Calculations on the In primary knock-on atom (PKA) in ordered In0.5Ga0.5As (CuAu-ordered zinc-blende lattice, recoiling atom coordinated by 4 As, 144-atom supercell at 0 K, launched along [-0.52 -0.3 1] (24° from the nearest bonded neighbour), 1.1 Å impact parameter on the As atom 2.4 Å ahead, one trajectory, recoil energy 17.2 eV) with PBEsol on r2SCAN geometries (remark: not checked against measurements) yield a total formation energy of the relaxed residual defects of 4.42 eV.
With r2SCAN molecular dynamics, we obtain for a recoiling Sb atom in Sb2Te3 (tetradymite structure, bonded to 6 Te, 140-atom cell at 0 K, at r2SCAN+rVV10's lattice, kicked along [-0.84 1 -0.16 -0.28], 14° from pointing at a bonded neighbour, on a line that passes 0.8 Å from the Te atom 3.1 Å ahead) (remark: not checked against measurements) a total formation energy of the relaxed defects left by a recoil of 10.9 eV of 1.11 eV and a total formation energy of the relaxed defects left by a recoil of 11.9 eV of 1.10 eV.
With PBEsol on r2SCAN geometries, we obtain for a recoiling O atom in InGaZnO4 (layered, Ga/Zn-ordered structure, axes b < a < c, bonded to 2 Ga and 2 Zn, 182-atom cell at 0 K, kicked along [1 -0.3 -0.75], 42° from pointing at a bonded neighbour, on a line that passes 0.3 Å from the O atom 2.6 Å ahead, one trajectory after a recoil of 24.8 eV) (remark: not checked against measurements) a total formation energy of the relaxed residual defects of 5.29 eV.
With r2SCAN molecular dynamics, we obtain for the Hf primary knock-on atom (PKA) in HfO2 (hafnium(IV) oxide) (m-phase (baddeleyite), a < b < c, β = 99°, 7 oxygen neighbours, supercell of 192 atoms at 0 K, launched along [-0.66 0.46 -1], 10° from pointing at a bonded neighbour, closest approach of the path line 0.4 Å to the O atom 2.2 Å ahead) (remark: not checked against measurements) a total formation energy of the relaxed defects left by a recoil of 61.6 eV of 12.94 eV.